Computed values

Q: What does PBEsol give for the Σ3 (111) symmetric tilt grain boundary about the [1-10] axis in CsCl-type RuAl, with Ni substituting for Al (solute coverage 1.62 atoms/nm²) (remark: not checked against measurements)?
A: The segregation energy from the same sort of site in bulk RuAl (negative if bound) at the most stable site is -0.34 eV.